Simulation summary

compound	system	functional	result
gaseous NbBr2	name: niobium dibromide	ωB97M-V//ωB97X-D3(BJ)	Nb 4d AO contribution to the ionized MO (vertical ionization) 51 %; Nb 5s AO contribution to the ionized MO (vertical ionization) 39 %; Br 4p AO contribution to the ionized MO (vertical ionization) 6 %; portion of the vertically ionised orbital falling outside the shells occupied in the free atoms 4 %; RMS radius of the vertically ionized orbital 1.6 Å
gaseous Nb(NH2)3	name: triamidoniobium	ωB97M-V//ωB97X-D3(BJ)	Nb 4d AO contribution to the ionized MO (vertical ionization) 80 %; N 2p AO contribution to the ionized MO (vertical ionization) 6 %; Nb 5s AO contribution to the ionized MO (vertical ionization) 6 %; H 1s AO contribution to the ionized MO (vertical ionization) 5 %; RMS radius of the vertically ionized orbital 1.4 Å
gaseous Nb(NtBu)H	name: (tert-butylimido)hydridoniobium	ωB97M-V//ωB97X-D3(BJ)	Nb 4d AO contribution to the ionized MO (vertical ionization) 54 %; Nb 5s AO contribution to the ionized MO (vertical ionization) 40 %; portion of the vertically ionised orbital falling outside the shells occupied in the free atoms 4 %; RMS radius of the vertically ionized orbital 1.7 Å
gaseous NbOBr	name: bromooxoniobium	ωB97M-V//ωB97X-D3(BJ)	Nb 4d AO contribution to the ionized MO (vertical ionization) 83 %; Br 4p AO contribution to the ionized MO (vertical ionization) 10 %; portion of the vertically ionised orbital falling outside the shells occupied in the free atoms 5 %; RMS radius of the vertically ionized orbital 1.4 Å